{"compound": "low-density amorphous structure of InGaZnO4 at 5.53 grams per cubic centimetre", "system": "Zn atom (bonded to 3 O; to 4 O without the defect; 1.69 Å from the defect) at an O vacancy holding one H (charge -1; as H on metal; the missing O was bonded to 2 In and 1 Zn; nearest metals Zn at 1.7 Å, In at 1.7 Å, In at 2.3 Å, Zn at 3.2 Å and In at 3.3 Å)", "method": "r2SCAN meta-GGA", "remark": "such values missed their lab check; a learned potential made the glass; metals trap two of the electrons, and in HSE06 such forms are almost never as stable as charge +1; the sign means little, as η is near 1", "⁶⁷Zn quadrupole coupling constant (C_Q) [MHz]": -10.5, "quadrupolar asymmetry parameter η_Q": 0.98}
{"compound": "CF on the bare iridium (111) surface", "system": "coverage 0.98 per nm², intact", "method": "r²SCAN+rVV10", "length of the shortest adsorbate-to-surface C-Ir bond [Å]": 2.00, "largest change in d(C–F) from the free to the adsorbed molecule [Å]": 0.045}
{"compound": "anatase-phase TiO2 with 1 Ba substituted for Ti and 1 O atom removed in a cell of 12 formula units", "system": "lowest arrangement found, stress-free, space group P1, the ideal anatase cell's axes a ≤ b, single domain at 0 K and fixed strain", "method": "DFT (PBEsol)", "remark": "the same calculation in r2SCAN+rVV10 missed its lab check; the anatase cell is partly reconstructed", "secant permittivity along b between ±1 MV/cm": 45.9, "induced dipole moment per unit volume along b at 1 MV/cm (dielectrically stiffer sense) [μC/cm2]": 3.82, "W_st (1 MV/cm, E ∥ b, stiffer sense) [J/cm³]": 1.88, "induced polarization ΔP at E = 1 MV/cm in the more polarizable sense of b [μC/cm2]": 4.13, "stored energy density at 1 MV/cm along the b axis for the softer field polarity [J/cm³]": 2.09}
{"compound": "Al3Sc", "space_group": "Pm-3m", "system": "Mn on Sc's site at the antiphase boundary on (111), with a shift of 1/2[1-10]", "method": "r2SCAN meta-GGA", "Bader charge of Mn at the site nearest the fault plane [e]": -0.10, "nearest-neighbor distance of Mn on the site nearest the fault plane [Å]": 2.704, "Bader charge of Mn far from the fault [e]": 0.08, "shortest bond length of Mn in the bulk-like region away from the fault [Å]": 2.832, "relaxation volume far from the fault [Å^3]": -6.4}
{"compound": "wurtzite gallium(III) nitride", "system": "barium-on-gallium substitution, charge -1, no free-carrier scattering, averaged over directions", "method": "r²SCAN + T-matrix and Boltzmann transport", "remark": "this method missed its lab check on dopants that give free carriers; the defect's scattering is probably a little low", "lattice thermal conductivity (LTC) with 1 × 10^17 defects/cm^3 at T = 300 K [W/m-K]": 238, "phonon thermal conductivity at 300 K and a defect density of 1 × 10¹⁸ cm⁻³ [W/m-K]": 225, "k_L (300 K, defect conc. 1e19 cm⁻³) [W/m-K]": 175, "κ_ph (T = 300 K, N_def = 1 × 10²⁰ cm⁻³) [W/m-K]": 80.4}
{"compound": "one Sb atom on free-standing monolayer 1H-WS2 with a vacancy of one W and three of its S neighbours (cut from the upper face)", "system": "where it lands from above, in a periodic sheet of 77 atoms", "method": "r²SCAN+rVV10", "HOMO level, with the atom-side vacuum level as zero [eV]": -5.40, "E_LUMO vs. vacuum level on the side with the atom [eV]": -5.02}
{"compound": "exchange reaction NbF5(g) + SiH2Cl2(g) → NbHF4(g) + SiHCl2F(g)", "method": "PW6B95-D3(BJ)//ωB97X-D3(BJ)", "remark": "not checked against measurements", "enthalpy change of the reaction at 298 K [kJ/mol]": 16.5}
{"compound": "wurtzite aluminium nitride", "space_group": "No. 186", "system": "interstitial silver", "method": "HSE06 hybrid DFT", "remark": "a lower state may be missing; less sure for a partly filled d or f shell; the host's gap may be too narrow; this method missed its lab check", "transition level ε(2+/+) measured from the VBM [eV]": 0.34, "transition level ε(2+/+) measured down from the CBM [eV]": 5.25, "transition level ε(+/−) measured from the VBM [eV]": 4.94, "transition level ε(+/−) measured down from the CBM [eV]": 0.65}
{"compound": "bare Cu(111) slab", "system": "reaction [C6H5S]* + HfCp(NMe2)3 → NMe2* + [C6H5S]Hf(C5H5)(NMe2)2 (HfCp(NMe2)3 = (cyclopentadienyl)tris(dimethylamido)hafnium) at a full inhibitor layer of benzenethiol (bound by PhSH → C6H5S* + ½ H2; 5.4 per nm²), less one molecule per cell,, 1.48 nm² cell, gas at 10 Pa", "method": "transition-state theory on rev-vdW-DF2//r²SCAN+rVV10", "remark": "not checked against measurements; a higher saddle may lie on the way; a surface atom is drawn up, over an unknown barrier; an inhibitor lifts off the surface, over an unknown barrier; from a constrained structure, not a true saddle; the separated products may be too high; with estimated vibrations", "base-10 logarithm of the per-site net rate in s⁻¹ at 150 °C, assuming no competing reactions": -26.5, "base-10 logarithm of the per-site net rate in s⁻¹ at 250 °C, assuming no competing reactions": -20.9, "base-10 logarithm of the per-site net rate in s⁻¹ at 350 °C, assuming no competing reactions": -17.2}
{"compound": "gaseous Ni(C2Me2)(CO)3", "system": "C2Me2: 2-butyne", "method": "PBE0-D3(BJ)", "min. d(Ni-C) (central atom–ligand) [Å]": 1.773, "largest Ni-C separation between central Ni and a ligand C [Å]": 2.174, "intrinsic atomic orbital (IAO) charge of the central Ni atom [e]": 0.69, "Q_Bader of the central Ni [e]": 0.47}
{"compound": "H-covered Si(001)-2×1, with its top three layers of Ge", "system": "reaction H* + H* → H2(g) (recombinative desorption; both atoms leave one Ge atom) with both atoms from the first of two neighbouring top atoms that aren't dimerised (GeH-H and GeH-H), 2.36 nm² cell", "method": "rev-vdW-DF2//r²SCAN+rVV10", "remark": "r2SCAN+rVV10 missed its lab check on barriers", "activation energy barrier (E_a) [eV]": 1.50, "reverse activation energy from the adsorbed products [eV]": 0.72}
{"compound": "hydroxylated m-ZrO2(-111) with 4.5 bridging OH/nm²", "system": "reaction C4H9O2* + H* → C4H10O2 at a full inhibitor layer of butanal (bound by butanal + H* → C4H9O*; 3.0 per nm²), 1.33 nm² cell", "method": "transition-state theory on ωB97M-V//r²SCAN+rVV10", "remark": "r2SCAN+rVV10 missed its lab check on layers' densities and losses; the reference surface relaxed to a lower form", "base-10 logarithm of the per-site net rate in s⁻¹ at 150 °C, assuming no competing reactions": -13.4, "base-10 logarithm of the per-site net rate in s⁻¹ at 250 °C, assuming no competing reactions": -7.2, "base-10 logarithm of the per-site net rate in s⁻¹ at 350 °C, assuming no competing reactions": -3.1, "base-10 logarithm of the per-site net rate in s⁻¹ at 450 °C, assuming no competing reactions": -0.1}
{"compound": "gas-phase dissociative ionization e⁻ + GeMe3(dmae) → GeMe2(dmae)⁺ + CH3 + 2 e⁻", "system": "dmae: 2-dimethylaminoethoxo", "method": "PBE0-D3(BJ)//ωB97X-D3(BJ)", "remark": "not checked against measurements", "thermochemical threshold at 0 K [eV]": 7.69}
{"compound": "Mo(110) (clean surface)", "system": "surface Mo atom (bonded to H and 10 Mo, and to As of the adsorbate; level with the adsorbate-free surface's top heavy atom) beside reacted AsH3 (split into As (on Mo) and 3 × H (on Mo)), coverage 0.89 per nm²", "method": "r²SCAN+rVV10", "remark": "other products may be lower", "r(Mo-H) [Å]": 2.01, "shortest Mo-Mo bond distance [Å]": 2.68, "max. Mo-Mo bond distance [Å]": 3.28, "substrate–adsorbate bond distance d(Mo–As) [Å]": 2.50}
{"compound": "W in place of one Ta atom in the top plane of the Ta(110) surface", "method": "rev-vdW-DF2", "remark": "this method missed its lab check on pure metals", "substitution energy of W for Ta relative to bulk W and bulk Ta [eV]": 0.18, "seg. energy (ref. like site at depth 4.6 Å, negative favors this site) [eV]": 0.40}
{"compound": "RuAl", "space_group": "Pm-3m", "system": "Mg on Ru's site at the antiphase boundary on (110), with a shift of 1/2[1-11], after sliding sideways from the ideal structure", "method": "r2SCAN meta-GGA", "remark": "not checked against measurements", "E_seg at the site nearest the fault plane, negative for binding [eV]": 0.233, "minimum segregation energy among sites near the fault, negative if attractive [eV]": -0.002}
{"compound": "cleavage of the Ge–O bond of GeH3-OH by HF in the presence of H3O⁺ in water", "system": "3 further explicit waters, etchant at 1 mol/L, its parts already together, associative path", "method": "PBE0-D3(BJ)/SMD//B3LYP-D4", "remark": "this method missed its lab check", "G(reactant complex) − G(separated reactants) at 25 °C [kJ/mol]": 13.0, "relative Gibbs energy of the intermediate adduct (25 °C, separated reactants taken as zero) [kJ/mol]": 10.3, "free energy of the second transition state (Ge–O bond breaking) relative to the isolated reactants at 25 °C [kJ/mol]": 13.5, "relative Gibbs energy of the post-reaction complex (25 °C, separated reactants as zero) [kJ/mol]": 2.9}
{"compound": "the aqueous cleavage of the Sn-O bond of Sn(OH)3-OSi(OH)3 (a cluster model of a silicate of Sn) by acid hydrolysis with H3O⁺", "system": "3 further explicit waters, etchant at 1 mol/L, hydrolysis", "method": "r²SCAN-D4/SMD//B3LYP-D4", "remark": "this method missed its lab check; includes the metal's uptake of water; the metal may hold too few waters; forms with a further bridge, which can be much lower, were left out", "G(reactant complex) − G(separated reactants) at 25 °C [kJ/mol]": -46.4, "activation free energy ΔG‡ for breaking the Sn-O bond at 25 °C (referenced to infinitely separated reactants) [kJ/mol]": -1.5, "relative Gibbs energy of the post-reaction complex (25 °C, separated reactants as zero) [kJ/mol]": -17.3}
{"compound": "protonolysis reaction TiF4(g) + N2H4(g) → Ti(NH2NH)F3(g) + HF(g)", "method": "CCSD(T)//ωB97X-D3(BJ)", "remark": "the same calculation in ωB97M-V missed its lab check on transition metals' reaction enthalpies", "enthalpy change of the reaction at 298 K [kJ/mol]": 34.7}
{"compound": "aqueous conversion of [In(C2HO4)(H2O)6]²⁺ (pentagonal bipyramidal, singlet, ligand bound by 1 carboxyl O, protonated at carboxyl O) to [In(C2HO4)(H2O)5]²⁺ (octahedral, singlet, ligand bound by 1 carboxyl O, protonated at carboxyl O)", "system": "balanced by liquid water; ligand, in any protonation state: oxalate", "method": "LC-ωPBE-D3(BJ)/SMD//B3LYP-D4 with no outer waters", "remark": "not checked against measurements", "standard Gibbs energy difference (products − reactants) at 25 °C [kJ/mol]": -26.6}
{"compound": "rocksalt-structured Al0.75Sc0.25N with substitutional Y at a cation fraction of 2.08%", "system": "stress-free, one quasi-random Al35Sc12YN48 cell", "method": "DFT (PBEsol)", "remark": "the same calculation in HSE06 missed its lab check", "calculated energy band gap (counting any defect levels) [eV]": 1.39}
{"compound": "amorphous Ga-Zn oxide (Ga:Zn = 5:1)", "system": "Ga atom (bonded to 4 O; 3.84 Å from the defect) at interstitial H (charge +1; as a hydroxyl; nearest metals Ga at 2.5 Å, Ga at 2.5 Å, Zn at 2.6 Å, Zn at 2.9 Å and Ga at 3.1 Å)", "method": "HSE06 on r²SCAN geometries", "remark": "such values missed their lab check; a learned potential made the glass", "⁷¹Ga quadrupolar coupling constant C_Q [MHz]": 29.8}
{"compound": "zinc blende AlN with Lu on 8.33% of the cation sites", "system": "stress-free, one quasi-random Al44Lu4N48 cell", "method": "HSE06 on r²SCAN+rVV10 geometries", "remark": "not checked against measurements", "valence band offset relative to the wurtzite phase (anion-aligned) [eV]": -0.13, "conduction-band offset relative to the wurtzite phase, aligned at the anions [eV]": -0.98}
{"compound": "Ca-Ta co-doped wurtzite GaN with 33.3% Ca and 16.7% Ta on the cation sites", "system": "stress-free, one quasi-random Ga24Ca16Ta8N48 cell, single domain", "method": "r²SCAN+rVV10", "remark": "functionals disagree widely", "clamped-ion piezoelectric constant e33 [C/m²]": -0.63, "internal-strain term of e33 [C/m²]": 1.98}
{"compound": "anatase TiO2 with 2 Zn for Ti and 2 O vacancies in 8 formula units", "system": "lowest arrangement found, stress-free, space group P21, the ideal anatase cell's axes a ≤ b", "method": "DFT (PBEsol)", "remark": "not checked against measurements; the anatase cell is probably only metastable; the anatase cell is partly reconstructed; an anion lies between two sites, so this means little; includes local shifts around the defects", "mean Ti polar displacement ⟨u_a⟩ [Å]": 0.000, "avg. Ti polar shift ∥ b [Å]": 0.000, "mean Ti polar displacement along the c axis [Å]": 0.016, "ionic contribution to the polarization based on formal charges [μC/cm2]": 9.4}
{"compound": "gas-phase dissociation Ta(NtBu)Cl3 → Ta(NtBu)Cl2 + Cl", "method": "B2GP-PLYP-D3(BJ)//ωB97X-D3(BJ)", "remark": "not checked against measurements", "BDE(0 K) [eV]": 5.01}
{"compound": "ZnO(0001) (wurtzite, hydroxylated, 5.6 bridging OH/nm²)", "system": "surface Zn atom (bonded to 5 O; 1.2 Å below the adsorbate-free surface's top heavy atom; one of 2 alike) beside reacted H2S (split into SH (on Zn) and H (on O)), coverage 0.92 per nm²", "method": "PBEsol ΔSCF on r²SCAN+rVV10 geometries", "remark": "its lab check passed, but had no case like this; the slab has an unscreened polarization field; the slab's own field lowers the top's lines by roughly 0.2 eV against the substrate's; other products may be lower", "zinc 2p3/2 core-electron binding energy shift (ΔCEBE) from the same level in the substrate [eV]": 0.16}
{"compound": "the gas-phase dissociative ionization e⁻ + GeH2(SiH3) → GeH(SiH3) + H⁺ + 2 e⁻", "method": "B2GP-PLYP-D3(BJ)//ωB97X-D3(BJ)", "remark": "not checked against measurements", "thermochemical threshold at 0 K [eV]": 16.11}
{"compound": "the gas-phase dissociation TaF2Cl2 → TaF2Cl + Cl", "method": "PBE0-D3(BJ)//ωB97X-D3(BJ)", "remark": "not checked against measurements", "BDE(0 K) [eV]": 4.32}
{"compound": "amorphous In-Ga-Zn oxide (In:Ga:Zn = 4:2:3)", "system": "In atom (bonded to 6 O; 3.22 Å from the defect) at an O vacancy holding one H (charge +1; as H on metal; the missing O was bonded to 3 In; nearest metals In at 2.0 Å, In at 2.2 Å, In at 2.2 Å, Ga at 3.0 Å and Zn at 3.1 Å)", "method": "r2SCAN meta-GGA", "remark": "such values missed their lab check, which had only other elements; a learned potential made the glass", "¹¹⁵In quadrupole coupling C_Q (eQV_zz/h) [MHz]": -268, "quadrupolar asymmetry parameter η_Q": 0.34}
{"compound": "gaseous MoO(NMe2)", "system": "name: (dimethylamido)oxomolybdenum", "method": "B2GP-PLYP-D3(BJ)//ωB97X-D3(BJ)", "remark": "the doublet is spin-contaminated, so the true gap may differ much", "relative electronic energy of the doublet state (quartet = 0) [eV]": 0.54}
{"compound": "amorphous SiO2 with a surface Si-CH3 density of 4.1 nm⁻²", "system": "F atom (in C4F5; bonded to C; F-C 1.30 Å) of reacted hexafluorobutadiene (split into C5H3F5 (with CH3 from the slab, with no bond to the surface) and F (on Si)), coverage 0.69 per nm²", "method": "r²SCAN+rVV10", "remark": "one small patch, and a learned potential made the glass; other products may be lower", "z coordinate relative to the highest non-hydrogen atom of the slab without adsorbate [Å]": -0.5}